Si(100) slab with H surface coverage of 3.4 atoms per square nanometre, built from the bare p(2×2) surface with buckled dimers, 1.18 nm² slab cell by r²SCAN+rVV10 (remark: from a provisional projection) → mean ICOHP per H-Si bond, added H with 1 Si neighbors -6.10 eV, ICOBI bond index of the H–Si bonds, averaged over added H with Si coordination number 1 0.94